Within DFT-r2SCAN, the (11-20) surface of Ta4C2N (R-3m) (6.2 Å film) is found to have a nearest-neighbor distance averaged over all atoms of 2.109 Å, a vertical distance between the film's topmost and bottommost nuclei of 4.684 Å and a smallest interatomic separation of 2.074 Å.
Within DFT-r2SCAN, the (10-10) surface of Ta2W9Mo (P-3m1) (7.8 Å film) is found to have a nearest-neighbor distance averaged over all atoms of 2.616 Å, a vertical distance between the film's topmost and bottommost nuclei of 6.356 Å and a smallest interatomic separation of 2.527 Å.
The (100) surface of MgTiIrPt (I-4m2) (10.3 Å film) was studied in DFT-r2SCAN, where its nearest-neighbor distance averaged over all atoms equals 2.642 Å, its vertical distance between the film's topmost and bottommost nuclei equals 9.219 Å and its smallest interatomic separation equals 2.535 Å.
Within DFT-HSE06, the (100) surface of InAl2NP2 (I-4m2) (7.5 Å film) is found to have a nearest-neighbor distance averaged over all atoms of 2.143 Å, a vertical distance between the film's topmost and bottommost nuclei of 6.329 Å and a smallest interatomic separation of 1.858 Å.
Within DFT-HSE06, the (001) surface of SrTiF6 (Fm-3m) (12.8 Å film) is found to have a nearest-neighbor distance averaged over all atoms of 1.924 Å, a vertical distance between the film's topmost and bottommost nuclei of 12.26 Å and a smallest interatomic separation of 1.776 Å.
Within DFT-HSE06, the (10-10) surface of MgZn5Se4Te2 (P31m) (18.5 Å film) is found to have a nearest-neighbor distance averaged over all atoms of 2.488 Å, a vertical distance between the film's topmost and bottommost nuclei of 17.23 Å and a smallest interatomic separation of 2.381 Å.
Within DFT-PBEsol, a Cr₇Mo₆(10-11) slab (R-3m) (8.2 Å thick film) is found to have a nearest-neighbor distance averaged over all atoms of 2.371 Å, a vertical distance between the film's topmost and bottommost nuclei of 7.045 Å and a smallest interatomic separation of 2.152 Å.
Within DFT-r2SCAN, a SnMg₃SrN₄(010) slab (Cm) (5.2 Å thick film) is found to have a nearest-neighbor distance averaged over all atoms of 2.077 Å, a vertical distance between the film's topmost and bottommost nuclei of 3.490 Å and a smallest interatomic separation of 1.964 Å.
Within DFT-r2SCAN, the (10-10) surface of YbCdSn (P-62m) (19.4 Å film) is found to have a nearest-neighbor distance averaged over all atoms of 3.017 Å, a vertical distance between the film's topmost and bottommost nuclei of 18.47 Å and a smallest interatomic separation of 2.894 Å.
an AlRh₂Ti(100) slab (I4/mmm) (8.2 Å thick film) was studied in DFT-r2SCAN, where its nearest-neighbor distance averaged over all atoms equals 2.578 Å, its vertical distance between the film's topmost and bottommost nuclei equals 6.493 Å and its smallest interatomic separation equals 2.506 Å.
Within DFT-r2SCAN, a Ru₂MoZr₃Si₃(010) slab (Amm2) (17.7 Å thick film) is found to have a nearest-neighbor distance averaged over all atoms of 2.570 Å, a vertical distance between the film's topmost and bottommost nuclei of 16.44 Å and a smallest interatomic separation of 2.385 Å.
Within DFT-r2SCAN, a BiFeO₄(110) slab (I4₁md) (9.7 Å thick film) is found to have a nearest-neighbor distance averaged over all atoms of 1.863 Å, a vertical distance between the film's topmost and bottommost nuclei of 8.885 Å and a smallest interatomic separation of 1.711 Å.